Simulation summary

At the LDA level, the Al4As2InSb3 (010) surface [Cm] (6.4 Å thick film) shows a theoretical minimum direct energy gap of 0.507 eV.
At the r²SCAN level, Cd3HgSn2Si2P8 [C2] shows a volumetric mass density of 4.787 g/cc, an avg. NN distance rNN of 2.346 Å, a cell length a of 8.195 Å, a length of lattice vector b of 11.13 Å, a c lattice constant of 8.210 Å and a cell angle beta (conventional cell) of 90.01 °.